At the r2SCAN+rVV10 level, MoCl5 adsorbed on a full inhibitor layer of phenol (bound by phenol → C6H5O* + ½ H2; 2.7 per nm²) on bare tungsten(110) (1.48 nm² cell) shows a shortest distance from the molecule's Cl to the surface's W of 2.66 Å, a height of the precursor's Mo above the undisturbed layer's top heavy atom of 0.2 Å and a net Bader charge of the adsorbed molecule of -1.08 e.